With HSEsol, we obtain for Ag2TeI4 (I4/m) an electron effective mass of 0.62 m_e.

With HSEsol, we obtain for a (010) slab of lithium magnesium indium oxide LiMgInO$_{3}$ (Imm2, no. 44) (d$_{slab}$ = 8.6 Å) an ionisation energy of 6.32 eV.

Calculations on Ir at the Nb position in palmierite-type Nb$_{2}$Ba$_{3}$O$_{8}$ (1 in every 4 substituted) with HSE yield a unit cell dimension a of 6.059 Å, a c-axis length of 21.29 Å, a mean dopant-site bond length (CN = 4) of 1.848 Å and a per-atom volume change ΔV/V$_{0}$ of -0.787 %.

With r²SCAN, we obtain for Li at the Pt position in Pt-Al compound Pt$_{2}$Al$_{3}$ (P$\bar{3}$m1, no. 164) (1 in every 12 substituted) a unit cell dimension a of 4.220 Å, a c-axis length of 5.182 Å, a mean dopant-site bond length (CN = 11) of 2.706 Å and a per-atom volume change ΔV/V$_{0}$ of 0.295 %.

With r²SCAN, we obtain for a neutral W-on-Nb antisite defect (W_{Nb}) in NbWTi2C4 (R-3m, rhombohedral) (32-atom supercell) an average nearest-neighbor outward relaxation at the defect site of -0.027 Å and a maximum host-atom displacement of 0.027 Å.

With MS2, we obtain for the Zr-V-Ir compound ZrV$_{5}$Ir$_{2}$ (P$\bar{4}$m2, no. 115) (remark: doubtful: it includes the strain energy of another functional's geometry) a ΔE$_{f}$ of -0.41 eV per atom.

With r²SCAN+rVV10, we obtain for Se at the Br position (next to 1 Ca and 2 Pb) in a sheet of calcium lead bromide Ca$_{2}$PbBr$_{6}$ (1 in every 18 substituted) an EA of 6.43 eV.

Calculations on a (110) slab of Mg-Pd-Au-Zn compound MgPdAuZn (F$\bar{4}$3m, no. 216) (d$_{slab}$ = 6.6 Å) with HSE (remark: doubtful: it includes the strain energy of another functional's geometry) yield a surface energy per unit area of 1.00 J/m2.

With BEEF-vdW, we obtain for Au at the Se position (site 1 of 3) in hafnium triselenide (P2$_{1}$/m, no. 11) (1 in every 24 substituted) (remark: doubtful: a missing or small moment may come from starting with too little spin, or none) a calculated energy gap between occupied and unoccupied states of 0.000 eV.

Calculations on Li substituting for Na in NaO3Cl (P213) (1 in 8) with HSE yield a calculated largest energy gap near the Fermi level of 7.471 eV and a calculated energy gap between occupied and unoccupied states of 7.471 eV.

Calculations on Br at the S position in Sc$_{4}$As$_{2}$SeS (P2/m, no. 10) (1 in every 4 substituted) with r²SCAN yield a ΔE$_{sub}$ of 1.78 eV.

Calculations on Y at the Ca position (site 2 of 2) in calcium palladium silicide CaPd$_{3}$Si$_{2}$ (Imm2, no. 44) (1 in every 6 substituted) with HSE yield a ΔE$_{sub}$ of -0.16 eV.